DFT results

In experiments on Sn (I41/amd), the mean surface energy is 0.673 J/m² (at melting point, in vacuum, zero creep). DFT-HSE06 predicts that bct elemental tin (101) (space group I4/mmm) (7.7 Å film) (remark: doubtful: it includes the strain energy of another functional's geometry) has a surface energy of 0.34 J/m². DFT-PBEsol gives the (010) surface of Ba3Ge4 (space group Immm) (5.0 Å film) a surface energy of 0.77 J/m². DFT-HSE06 gives As2 Ba1 La1 Ni2 (112̄0) (space group P3̄m1) (8.2 Å film) (remark: doubtful: it includes the strain energy of another functional's geometry) a surface energy of 1.05 J/m². optB88-vdW gives Al1 Mg1 Pt2 (110) (space group P4/mmm) (8.2 Å film) (remark: doubtful: it includes the strain energy of another functional's geometry) a surface energy of 1.54 J/m². PET-OMat-S (machine-learned potential) predicts that ordered Rb₀.₄Na₀.₆Br (010) (space group C2/m) (4.5 Å film) has a surface energy of 0.13 J/m². HISS predicts that the (001) surface of HfCoSi (space group Pnma) (3.5 Å film) (remark: doubtful: it includes the strain energy of another functional's geometry) has a surface energy of 2.79 J/m². DFT-HSE06 predicts that the (110) surface of Ba2LaAu (space group P4mm) (5.5 Å film) (remark: doubtful: it includes the strain energy of another functional's geometry) has a surface energy of 0.39 J/m². r²SCAN+SOC predicts that the (010) surface of Ta5Sn (space group Cmmm) (20.5 Å film) has a surface energy of 3.13 J/m².